First-principles data

amorphous multicomponent oxide with In, Ga and Zn cations in a mole ratio of 5:1:3, O atom (bonded to 3 In; 3.97 Å from the defect) at interstitial H (charge +1; as a hydroxyl; nearest metals Zn at 2.4 Å, In at 2.6 Å, Ga at 2.6 Å, In at 2.8 Å and In at 3.1 Å) by DFT (r2SCAN) (remark: such values missed their lab check; a learned potential made the glass) => quadrupole coupling C_Q of ¹⁷O 4.88 MHz, field-gradient asymmetry η 0.35
InGaZnO4 in the amorphous state, O atom (bonded to 1 Ga and 2 Zn; 3.88 Å from the defect) at an O vacancy holding two H (charge 0; as two H on metals; the missing O was bonded to 2 In and 1 Zn; nearest metals In at 2.0 Å, In at 2.4 Å, Zn at 3.2 Å, Ga at 3.3 Å and Ga at 3.6 Å) by LAK on r²SCAN geometries (remark: such values missed their lab check; a learned potential made the glass) => quadrupole coupling C_Q of ¹⁷O 4.26 MHz